First-principles data

We ran r²SCAN+D3(BJ)-ATM on a (100)-oriented NbSiAs surface [P4/nmm, no. 129] (5.2 Å thick film) and found that its electron work function is 4.59 eV. When the (11-20) surface of Al5P2As3 [R3m] (4.0 Å film) is calculated with HSE06 hybrid DFT, the ionization potential (IP) is 6.31 eV. When niobium tungsten molybdenum selenide (NbW$_2$MoSe$_8$) [P$\bar{6}$m2, no. 187] is calculated with PBE+D3(BJ), the length of lattice vector a is 3.314 angstrom and the unit cell dimension c is 25.38 angstrom. We ran DFT (PBEsol) on Nb substituting for Zr (NbZr) (site 1 of 2) in ordered Hf$_{0.25}$Zr$_{0.5}$Ti$_{0.25}$Si [Pm, no. 6] (12.5% Nb-doped) and found that its N(E) within ~0.4 eV of E$_F$ is 0.355 states/eV per atom. When Si3GeSn2 [I-4m2] is calculated with GLLB-SC, the hole conductivity effective mass (directional harmonic mean) is 0.117 m_e. We ran PET-OMAD-S (machine-learned potential) on a neutral vacancy on the Ni sublattice (VNi) in hexagonal NiTe (+0.5% biaxial (0001) strain, 32-atom supercell, Te-rich conditions) and found that its defect formation enthalpy ΔH$_f$ is -0.39 eV. We ran PBE0@PBE on a (11$\bar{2}$0)-oriented LiBC surface [P6$_3$/mmc, no. 194] (4.1 Å thick film) and found that its calculated E$_{gap}$ is 1.59 eV. We ran DFT (PBE) on the (001) facet of calcium iodide (CaI$_2$) [Pnnm, no. 58] (11.4 Å thick film) and found that its ionization potential (IP) is 5.99 eV. We ran vdW-DF-cx on GeAs [I4mm] and found that its N(E) within ~0.4 eV of E$_F$ is 0.302 states/eV per atom. When the (001) surface of rock-salt SiC [Fm-3m] (8.1 Å film) is calculated with r2SCAN meta-GGA (remark: doubtful: it includes the strain energy of another functional's geometry), the surface formation energy is 1.49 J/m^2. In the lab, SiC (hexagonal, P63mc) shows a mean surface energy of 3 J/m². We ran rSCAN on a two-dimensional crystal of lead iodide (PbI$_2$) [Cmce, no. 64] (3-layer-thick film) and found that its electron band mass is 0.26 m_e. We ran SevenNet-l3i5 (machine-learned potential) on a neutral Si antisite on the Sn site (SiSn) (site 2 of 2) in ordered SnGe$_{0.5}$Si$_{1.5}$N$_4$ [Pm, no. 6] (28-atom host supercell, chemical potentials taken from the elemental phases) and found that its defect formation enthalpy ΔH$_f$ is -3.58 eV.